Computed values

r²SCAN on HSE06 geometries predicts that the lithium–vacancy complex (Li$_\text{Zn}$–Va$_\text{O}$) in IGZO (P2/m, no. 10) (Ga and Zn ordered in rows, charge 0, spin 1/2, on the O site with 3 In and 1 Zn at a mean 2.12 Å, about Cs symmetry, nucleus: In with 6 O at 2.14 to 2.21 Å, 5.79 Å from the atom with the most spin) (remark: this charge is never the stable one; the isotropic part lacks core polarization) has a ¹¹⁵In isotropic hyperfine constant of 58.2 MHz and a ¹¹⁵In dipolar hyperfine coupling T (A∥ = A$_{iso}$ + 2T) of 0.45 MHz.